Crystal; Symmetry; Method; Result
ZrZnAs2 (01-13); P3m1, No. 156; r²SCAN; surface energy 0.7 J/m^2
tetragonal GeS2; I-42d, No. 122; r²SCAN+rVV10; net magnetization 0.0 μB/atom